| formula | symmetry | method | remark | result |
|---|---|---|---|---|
| Sn2Ge9Si | P3m1 | SevenNet-0 (machine-learned potential) | - | atomic volume 25.4 Å3/atom |
| Ge1 O8 Ti2 Zr1 | Pmmm, orthorhombic | SOGGA11-X | doubtful: it includes the strain energy of another functional's geometry | ΔE$_{mix}$ vs. Pmmm Zr$_{3}$GeO$_{8}$ and Pmmm Ti$_{3}$GeO$_{8}$ 43.50 meV per atom |